[HSE06-D3//r²SCAN+rVV10] ZnEt2 adsorbed on bare β-Si3N4(10-10), coverage 0.76 per nm², reacted: split into ZnC2H5 (on N) and C2H5 (on Si), 1 Zn-C bond opened (remark: not checked against measurements; other products may be lower): reactive adsorption energy from the gas (negative if exothermic) = -5.31 eV
[RPBE-D3//r²SCAN+rVV10] Hf(NMe2)4 adsorbed on GaN(10-10), with one F on each top Ga and one H on each top N, coverage 1.01 per nm², reacted: HfC8H25N4 (with H from the surface, on F) (remark: not checked against measurements; other products may be lower): reactive adsorption energy from the gas (negative if exothermic) = -1.98 eV
[ωB97M-V//r²SCAN+rVV10] trisilylamine adsorbed on hydroxylated wurtzite ZnO(0001), with 5.6 bridging OH per nm², coverage 0.92 per nm², reacted: split into Si3NH8 (on O and Zn) and H (on Zn), 2 Si-H bonds opened and 1 Si-H bond formed (remark: not checked against measurements; the slab has an unscreened polarization field; other products may be lower): reactive adsorption energy from the gas (negative if exothermic) = -2.32 eV
[RPBE-D3//r²SCAN+rVV10] CF3COOH adsorbed at the bare (-111) face of monoclinic HfO2, coverage 0.76 per nm², reacted: split into C2O2F3 (on Hf) and H (on O), 1 O-H bond opened (remark: not checked against measurements; other products may be lower): reactive adsorption energy from the gas (negative if exothermic) = -2.36 eV
[ωB97M-V//r²SCAN+rVV10] RuCp2 adsorbed on bare diamond(100), with symmetric dimers (2×1), coverage 0.99 per nm², reacted: split into RuC10H8 (on C) and 2 × H (on C), 2 C-H bonds opened (remark: the same calculation in r2SCAN+rVV10 missed its lab check; other products may be lower): reactive adsorption energy from the gas (negative if exothermic) = -7.17 eV
[HSE06-D3//r²SCAN+rVV10] trisilylamine adsorbed on fluorinated rutile TiO2(110), with 5.2 terminal F and 5.2 bridging F per nm², coverage 0.87 per nm², reacted: split into Si3NH7F2 (with F2 from the surface, unbound) and H2 (unbound), 2 Si-H bonds opened and 1 H-H bond formed (remark: not checked against measurements; electrons probably enter the slab's conduction band, so it's sensitive to the cell and method; depends on the slab's thickness; the surface is metastable, as it has a lower form; other products may be lower): reactive adsorption energy from the gas (negative if exothermic) = -2.69 eV
[HSE06-D3//r²SCAN+rVV10] acetic acid adsorbed on bare tetragonal SrTiO3(001), SrO-ended, coverage 0.83 per nm², reacted: split into C2H3O2 (on Sr) and H (on O), 1 O-H bond opened (remark: the real surface's reconstruction is left out; other products may be lower): reactive adsorption energy from the gas (negative if exothermic) = -2.72 eV
[r²SCAN+rVV10] Ge(100)-(2×1) with one Cl on each dimer atom and adsorbed C2H4, coverage 0.78 per nm², reacted: 2 of its C on 1 Ge, inserted into a surface bond, and in the surface 1 Ge-Ge bond opened (remark: not checked against measurements; other products may be lower): reactive adsorption energy from the gas (negative if exothermic) = -0.82 eV
[HSE06-D3//r²SCAN+rVV10] BCl3 on AlN(10-10) (F on every top Al, H on every top N, one each), coverage 1.08 per nm², reacted: split into BFCl2 (with F from the surface, unbound) and Cl (on Al), 1 B-Cl bond opened (remark: not checked against measurements; other products may be lower): reactive adsorption energy from the gas (negative if exothermic) = -0.87 eV
[r²SCAN+rVV10] AlMe2Cl adsorbed on fluorinated rutile SnO2(110), with 4.7 terminal F and 4.7 bridging F per nm², coverage 0.78 per nm², reacted: its Al on 2 F, rearranged, and in the adsorbate 1 Al-C bond opened and 1 C-C bond formed (remark: not checked against measurements; electrons probably enter the slab's conduction band, so it's sensitive to the cell and method; depends on the slab's thickness; counts from the monomer, though the vapour can be largely dimers): reactive adsorption energy from the gas (negative if exothermic) = -3.15 eV